When epsilon-bismuth(III) oxide (under biaxial strain of -3% in the (100) plane) is calculated with r2SCAN, the strain normal to the (100) plane is 3.703 %. We ran r2SCAN on MnCo₂Sn₃ (space group Cmmm) (under biaxial strain of +1% in the (100) plane) (remark: doubtful: the cells may be in different spin or electronic states, so their differences needn't come from the stated change) and found that its strain normal to the (100) plane is -0.218 %.